DFT results

With LDA on r2SCAN+rVV10 geometries, we obtain for a free-standing (001) film of 6 cation layers cut from polar orthorhombic (Pca21) ZrO2 (polar axis c, 1×2 cell, with 2 × (OH⁻ added on the positive face and H⁺ added on the negative face), doped with 1 Al for Zr and 1 F for O per 53 Å² cell, dopants in the middle layers) (remark: not checked against measurements; includes a rearrangement of a face; sensitive to the arrangement of H; its sign can depend on which middle layer the dopants took) a change in vacuum-level discontinuity on dopant incorporation (surface with positive polarization charge minus surface with negative polarization charge) of -1.43 eV. With DD-PBE0 on HSE06 geometries, we obtain for a Zn_Al-Ca_Al pair in 2H-AlN (charge +1, spin 3/2, about Cs symmetry, nucleus: Ca with 5 N at 2.19 to 2.74 Å, part of the defect, 2.22 Å from the atom with the most spin) (remark: a state with opposed spins is lower; the ground state is unsure) a ⁴³Ca quadrupolar coupling constant C_Q of 3.54 MHz and a ∫(ρ↑ − ρ↓) dV over the atom's Voronoi cell of 0.126 electrons. Calculations on Si diffusion along the coincidence interface of Mo(001) with TiN(001) (coincidence-site match of 8:9 surface cells, θ = 45°, TiN strain -0.7%, -0.7%) with DFT (r2SCAN) (remark: this method missed its lab check; an idealized interface) yield a relative energy of substitutional Si, referenced to the most stable Si state there of 0.00 eV, an energy of the Si–vacancy pair on the Mo lattice sites above the Si ground-state configuration there of 0.76 eV and a relative energy of the Si interstitial or interstitialcy, referenced to the most stable Si state there of 1.68 eV. With DD-PBE0 on HSE06 geometries, we obtain for a Mo_In center in c-In2O3 (charge +2, spin 1/2, on the In site with 6 O at a mean 2.19 Å, about C2 symmetry, nucleus: Mo with 6 O at 1.87 to 2.19 Å, part of the defect and with the most spin) (remark: transition-metal guests' couplings missed their lab check; the orbital term is left out, and may be large) an isotropic hyperfine coupling constant a_iso of ⁹⁵Mo of 93.8 MHz and a molybdenum-95 axial hyperfine coupling b (A∥ = a + 2b) of 34.6 MHz. Calculations on a Si-site vacancy close to the interface of a HfO2/SiO2 bilayer on Si(001) (Si side of interface 1 (upper Si(001) face adjoining SiO2), depth 4.4 Å, site with 4 Si neighbors) with hybrid DFT (HSE06) (remark: one site in one model; a metastable level; a nearby site is lower; a lower state of another sort isn't counted; a broken-symmetry spin state; this method missed its lab check) yield a (+1/0) charge transition level above the Si VBM of 0.10 eV, a trap depth below the Si conduction band, +1/0 transition of 1.03 eV, a +1/0 trap level above the valence band edge of amorphous SiO2 of 4.06 eV, an E_CBM(a-SiO2) − ε(+1/0) of 3.41 eV, a +1/0 trap level above the valence band edge of amorphous HfO2 of 3.31 eV and an E_CBM(a-HfO2) − ε(+1/0) of 2.25 eV. Calculations on the reaction Ni(acac)* → Ni(CH3C(O)CHC(CH2)O)* + H* on Si-terminated NiSi2(111) (acac: acetylacetonate) with RPBE//rev-vdW-DF2 (remark: the barrier may be too low, as DFT didn't follow the whole path) yield a forward activation barrier from the adsorbed reactant of 0.79 eV. With DFT (r2SCAN), we obtain for Sn-for-W substitution in amorphous Ni55W45 (site average) (remark: not checked against measurements; a learned potential made the glass; only 1 site gave a value) a site-substitution energy against elemental bulk Sn and W of 0.53 eV. With ωB97M-V/C-PCM//B3LYP-D4, we obtain for OH⁻-induced splitting of the Nb–N bond in the oxidized niobium nitride surface model NbO(OH)2-NHNbO(OH)2 under aqueous conditions (hydrolysis in 1 M etchant with 3 extra explicit solvent waters) (remark: this method missed its lab check; the metal has fewer neighbors than in many solids, so may react far more easily than its film; the metal may hold too few waters; ωB97M-V's barriers on metals are below measured ones; forms with a further bridge, which can be much lower, were left out) a Gibbs free energy barrier at 25 °C (largest rise from the reactants or any preceding minimum) of 20.7 kJ/mol and a log10 of the pseudo-first-order Eyring rate constant per bond in s⁻¹ at 25 °C and 1 mol/L etchant of 9.2. Calculations on Au on Be's site in wurtzite BeO (space group P63mc) with hybrid DFT (HSE06) yield a closest gold–oxygen distance, charge state +2 of 1.95 Å, an off-center displacement of Au (charge state +2) of 0.29 Å, a closest gold–oxygen distance, charge state +1 of 1.96 Å, an off-center displacement of Au (charge state +1) of 0.21 Å, a closest gold–oxygen distance, charge state 0 of 2.03 Å and an off-center displacement of Au (charge state 0) of 0.10 Å. With DFT (r2SCAN), we obtain for tetragonal (P42/nmc) Hf0.5Zr0.5O2 with Gd on 12.5% of the cation sites and F on 6.25% of the anion sites (stress-free, one quasi-random Hf14Zr14Gd4O60F4 cell) (remark: not checked against measurements) a minimum pseudocubic lattice parameter of 5.131 Å, a middle pseudocubic lattice parameter of 5.144 Å and a longest pseudocubic lattice constant of 5.232 Å. Calculations on vanadium (V, which isn't a vacancy) on Si's site next to interstitial F in 4H-SiC (space group P63mc) (4H polytype, charge -1, spin 1/2, on the hexagonal site of Si, about Cs symmetry, nucleus: Si with 1 F at 1.88 Å and 4 C at 1.91 to 1.94 Å, 3.08 Å from the atom with the most spin, mean of 2 alike) with hybrid DFT (HSE06) (remark: a mean over unlike nuclei or directions; the isotropic part lacks core polarization) yield an isotropic ²⁹Si hyperfine parameter A_iso of -24.3 MHz and an axial component b of the ²⁹Si hyperfine tensor (A∥ = a + 2b) of -1.84 MHz. Calculations on the gas-phase insertion reaction of SiCl2 with CrO2Cl2 giving CrO2(SiCl3)Cl with ωB97X-D3(BJ) (remark: a species has a lower, rearranged form) yield a ΔS_rxn at 298 K and 1 bar of -162.0 J/(mol K) and a ΔZPVE from reactants to products of 4.6 kJ/mol. With r2SCAN + Landauer transport, we obtain for nickel at the symmetric [1-10] tilt boundary Σ3 (112) of fcc rhodium (solute in place of Rh, solute density per area 5.65 nm⁻²) (remark: this method missed its lab check on pure metals' clean boundaries; the functionals differ widely on the added resistance; what a magnetic solute adds depends strongly on the functional; the functionals differ on the solute's moment; may not be converged) a solute-induced increase in specific grain boundary resistance of 0.039 fΩ m², a specific resistance of 0.407 fΩ m², an average probability of electron reflection of 48.5 % and a Landauer conductance per unit area of 1.192 ×10¹⁵ S/m². Calculations on gold at the coincidence-lattice interface between Ru(0001) and the O-terminated (0001) face of α-quartz SiO2 (minimum-energy site, areal solute density 1/0.82 nm⁻², commensurate 13:4 surface cells, θ = 13.9°, ε(SiO2) = -0.9%, -0.9%) with DFT (r2SCAN) (remark: an idealized interface, with no sites tried inside the SiO2) yield a nearest Ru neighbour distance from the Au solute of 2.71 Å, a nearest O neighbour distance from the Au solute of 2.84 Å, a nearest Si neighbour distance from the Au solute of 3.51 Å, an atoms-in-molecules (AIM) charge of the Au solute atom of -0.26 e and a gold solute atomic volume from Voronoi analysis of 16.2 Å^3. Calculations on SiHCl3* → SiCl3* + H* on O-precovered, Si-terminated Mo3Si(110) (16.3 O/nm²) (simulation cell of 1.35 nm² in the surface plane) with rev-vdW-DF2 (remark: this method missed its lab check on clean surfaces' barriers; the surface itself rearranges; counts from the reactant's rearranged layer; the top may be too high, as its layer is in a higher form than the reactant's; the search may have missed a lower arrangement of the layer; may include a further rebuilding of the surface; only an estimate, as no saddle converged; it binds differently on the clean surface; the clean surface's value is doubtful) yield a ΔE_TS relative to the clean surface (gas-phase reference for both) of 1.30 eV. With ωB97M-V//ωB97X-D3(BJ), we obtain for the gas-phase dissociation Fe(CO)4(PF3)⁺ → Fe(CO)4 + PF3⁺ (remark: not checked against measurements; the double hybrid and the other functionals disagree; a ground state's spin is unsure) a dissociation energy (T = 0 K) of 5.42 eV. Calculations on an O atom (neighbours Ga at 1.89 Å (which has 4 O), Ga at 1.96 Å (4 O), Ga at 1.98 Å (4 O), Zn at 2.19 Å (4 O); 3.83 Å from the defect) at an O vacancy (charge +2; the missing O was bonded to 3 Ga; nearest metals Ga at 2.4 Å, Ga at 2.8 Å, Ga at 2.9 Å, Ga at 3.2 Å and Ga at 3.3 Å) in amorphous In-Ga-Zn-O (In:Ga:Zn = 1:4:1) with LAK ΔSCF on r2SCAN geometries (remark: not checked against measurements; a learned potential made the glass; includes a lasting rearrangement of the glass; without the cell's charged background, about 0.2 eV higher per unit of positive charge) yield an O 1s chemical shift in binding energy, referenced to the average of all O sites in the defect-free film of 1.26 eV. Calculations on an Y_Al-F_O pair in α-Al2O3 (space group R-3c) (charge 0, spin 1/2, about C1 symmetry, nucleus: O with 4 Al at 1.87 to 2.07 Å, 2.97 Å from the atom with the most spin) with hybrid DFT (HSE06) (remark: this charge is never the stable one) yield a smallest-magnitude principal value of the ¹⁷O hyperfine tensor of -61.4 MHz, an oxygen-17 hyperfine interaction tensor eigenvalue with the middle absolute value of -61.5 MHz, a largest-magnitude principal value of the ¹⁷O hyperfine tensor of -75.2 MHz and a core correction A_1c to the ¹⁷O Fermi-contact hyperfine coupling of 2.43 MHz. With HSE06-D3(BJ)//r2SCAN+rVV10, we obtain for a neutral Te atom on Si's site in clean Si(001)-2×1 with its top two layers of Ge (2.36 nm² slab cell) (remark: r2SCAN+rVV10 missed its lab check; includes a rearrangement of the surface; its electronic state is in doubt; may include the trapping of the dopant's carrier; the dopant has lost some of that site's bonds) a fourth-layer segregation energy under a dimer row, referenced to the ninth layer, negative if favourable of -1.08 eV. Calculations on the gas-phase dissociation BMe2(CH2SiMe3) → BMe(CH2SiMe3) + CH3 with PBE0-D3(BJ)//ωB97X-D3(BJ) (remark: not checked against measurements) yield a bond dissociation energy D_0 of 4.27 eV. Calculations on the reaction CNH2* → NH2* + C* on Si/Ti-terminated Ti5Si3(0001) with RPBE//rev-vdW-DF2 (remark: not checked against measurements; the program warned about an electronic state; an adsorbed atom has sunk below the surface) yield a reaction energy with each species adsorbed separately of -2.84 eV. Calculations on the aqueous conversion of [Bi(C2H6NO)(C2H8NO)(H2O)4]³⁺ (distorted pentagonal bipyramidal, singlet, ligand bound by 1 alcohol O, 1 alcohol OH and 1 amine N, protonated at amine N and coordinated alcohol O) to [Bi(C2H7NO)2(H2O)5]³⁺ (pentagonal bipyramidal, singlet, ligand bound by 1 alcohol O and 1 amine N, protonated at alcohol O and amine N) (balanced by liquid water; ligand, in any protonation state: ethanolamine) with r2SCAN-D4/SMD//B3LYP-D4 with no outer waters (remark: not checked against measurements) yield a standard ΔG at 25 °C of 26.0 kJ/mol. Calculations on Ga_Hf defect near the interface between amorphous HfO2 and the amorphous InGa3Zn2O8 beneath it (distance to interface 2 = 0.8 Å, in a-HfO2, O coordination number 6) with hybrid DFT (HSE06) (remark: one site in one model) yield a total spin magnetization in charge state 0 of 1 μ_B, a nearest-neighbor distance of the Ga atom, to O, charge state 0 of 1.845 Å, an IAO charge of the Ga atom, charge state 0 of 1.04 e and a largest Hirshfeld atomic magnetic moment, on O, in charge state 0 of 0.48 μ_B. Calculations on an ordered monolayer of the amine C18H39N (R-NH2 → RNH2*, R = octadecyl) on clean GaN(10-10) surface (packing density 3.04 molecules/nm², 1 per supercell) with r2SCAN+rVV10 on rev-vdW-DF2 geometries (remark: this kind of calculation missed its lab check; such changes were mostly too negative; protons moved, so the layer isn't quite the equation's product) yield a WF shift vs. uncoated substrate (flat-band vacuum-level step) of -0.74 eV.